Calculated properties

compound	case	functional	remark	thermochemical threshold energy at 0 K [eV]
gas-phase dissociative ionization e⁻ + CoCl2(py) → CoCl2⁺ + pyridine + 2 e⁻	py: pyridine	B2GP-PLYP-D3(BJ)//ωB97X-D3(BJ)	not checked against measurements	12.00
the gas-phase dissociative electron attachment e⁻ + c-C4F6 → C4F5 (SMILES F[C]1C(F)=C(F)C1(F)F) + F⁻	parent molecule: hexafluorocyclobutene	r2SCAN-D4//ωB97X-D3(BJ)	not checked against measurements	1.48
non-resonant production of the La⁺/Cl⁻ ion pair by electron impact on gaseous LaCl	-	ωB97M-V//ωB97X-D3(BJ)	not checked against measurements; a ground state's spin is unsure; spin-contaminated; an atom's spin-orbit lowering may be too small	7.02
gas-phase dissociative ionization e⁻ + Cu(NHMe) → Cu + NHMe⁺ (rearranged) + 2 e⁻	-	CCSD(T)//ωB97X-D3(BJ)	not checked against measurements	8.27